compound; symmetry; method; energy of the chalcopyrite polymorph relative to this structure [meV/atom]
Mg₂NBr; R-3m; DFT (r2SCAN); 36